Computed values

| compound | system | method | remark | result |
|---|---|---|---|---|
| β-Ga2O3 (C2/m) with Tl on 1.67% of the Ga sites (6.3×10²⁰ cm⁻³) | periodic array of neutral dopants, site beside 6 O, at the undoped r2SCAN lattice, site symmetry m, no spin-orbit coupling | r2SCAN | not checked against measurements; another form is close in energy, and other methods may prefer it | CB group velocity divided by that of the pristine host, corrected for supercell folding and taken at the level one electron per impurity atom would reach 0.94; conduction-band unfolding weight at the nominal Fermi energy for one electron per impurity 86 %; Tl contribution to the conduction band at the energy reached by filling it with one electron per dopant 11 %; contribution of the replaced host atom to the conduction band before doping, at the Fermi level for one electron per dopant 0.9 % |
| F_O-doped α-Ga2O3 (R-3c) at 2.08% O-site occupancy (1.3×10^21 cm^-3) | periodic neutral impurities, r2SCAN lattice of the undoped host, spin-orbit coupling neglected | HSE06 on r2SCAN geometries | not checked against measurements | folding-corrected band slope dE/dk at the Fermi surface relative to the undoped band's 1.02; band-unfolding weight on the Fermi surface 98 %; fluorine admixture in the band at the Fermi energy 0.8 %; contribution of the replaced host atom to the band at the Fermi surface before doping 1.0 % |
| InAlP2, P-4m2 phase, with 6.25% of P replaced by S (1.4 × 10^21 cm^-3) | non-SOC calculation, ordered alloy host at its undoped r2SCAN lattice constants, periodic neutral impurity array | HSE06 on r2SCAN geometries | not checked against measurements | folding-corrected band slope dE/dk at the Fermi surface relative to the undoped band's 1.04; band-unfolding weight on the Fermi surface 90 %; sulfur admixture in the band at the Fermi energy 4.6 %; contribution of the replaced host atom to the band at the Fermi surface before doping 2.2 % |